Calculated properties

According to r2SCAN+rVV10, a neutral Ti antisite on the Ni site in Zr₂TiNi₄Sb₄ (space group I4̄2m, tetragonal) (33-atom supercell) (remark: doubtful) has a net magnetic moment of the simulation cell (spin only) of 0.222 Bohr magnetons and a highest spin magnetic moment among all atomic sites of 0.541 Bohr magnetons.
At the PBEsol level, a neutral Cs monovacancy in CsRbAgSb (space group P2₁/m, monoclinic) (32-atom supercell) shows a net magnetic moment of the simulation cell (spin only) of 0.998 Bohr magnetons and a highest spin magnetic moment among all atomic sites of 0.059 Bohr magnetons.